compound  case  functional  remark  impurity segregation energy with respect to the substitutional position in bulk Ir (negative = attractive) [eV]
Mo at the Σ9 (221)[1-10] symmetric tilt grain boundary in fcc Ir  substituting for Ir 1.7 Å from the boundary plane, one solute atom per 0.89 nm²  r2SCAN  this method missed its lab check  0.15
Pd segregant at the Ti-terminated Ir(111)/TiN(111) coincidence interface  substituting on the most open Ir site, one solute atom per 1.02 nm², matched at 16:13 surface cells, rotated by 13.9°, TiN strained by 0.8% and 0.8%  r2SCAN  not checked against measurements; an idealized interface, with no sites tried inside the TiN  -0.21